Simulation summary

## α-Al2O3 (R-3c), interstitial C, charge 0
DFT-r2SCAN results
remark: such values missed their lab check, which had only other elements
initial-state Al 2p binding-energy shift from the perfect crystal (one atom 1.9 Å from the defect's centre): -0.77 eV
initial-state Al 2p binding-energy shift from the perfect crystal (one atom 2.0 Å from the defect's centre): -0.57 eV
initial-state Al 2p binding-energy shift from the perfect crystal (one atom 2.3 Å from the defect's centre, the lower in value of 2 sorts there): 0.05 eV
initial-state Al 2p binding-energy shift from the perfect crystal (one atom 2.3 Å from the defect's centre, the higher in value of 2 sorts there): 0.47 eV
initial-state Al 2p binding-energy shift from the perfect crystal (one atom 2.9 Å from the defect's centre): 0.11 eV